compound; symmetry; functional; magnetization M [μB per atom]
Cs2 Hf1 S3; #12; r2SCANh; 0.0
K4BeAs2; R-3m; r2SCAN+rVV10; 0.0